r2SCAN run on Na₂Ti₂Sb₂O (101) surface (#139), terminated by half a plane of Na over TiO and, on the other side, terminated by half a plane of Na over Sb finished: surface energy γ̄ (mean of top and bottom surfaces) = 0.79 J/m2, average of the principal surface stresses (mean of both faces, tension positive) = 0.5 N/m
r2SCAN run on ordered W₀.₂₅Mo₀.₇₅ (011) surface (#71), terminated by Mo over Mo and W and, on the other side, terminated by Mo over W finished: surface energy γ̄ (mean of top and bottom surfaces) = 3.48 J/m2, average of the principal surface stresses (mean of both faces, tension positive) = 3.1 N/m
r2SCAN run on MgRuSn₄ (110) surface (#140), terminated by Sn over MgRu and, on the other side, terminated by 2 Sn over Sn finished: surface energy γ̄ (mean of top and bottom surfaces) = 0.72 J/m2, average of the principal surface stresses (mean of both faces, tension positive) = 2.0 N/m
r2SCAN run on ErZnTl (P63/mmc), (11-21) surface, ending in Er over ZnTl and, on the other side, ending in ZnTl over Er finished: surface energy γ̄ (mean of top and bottom surfaces) = 1.17 J/m2, average of the principal surface stresses (mean of both faces, tension positive) = 1.4 N/m